First-principles data

[ωB97X-D3(BJ)] gaseous SrMe, name: methylstrontium: Hirshfeld charge on the Sr atom = 0.47 e, Hirshfeld charge on the methyl ligand = -0.47 e, Hirshfeld spin population on the Sr atom = 0.94, Hirshfeld spin population on the methyl ligand = 0.06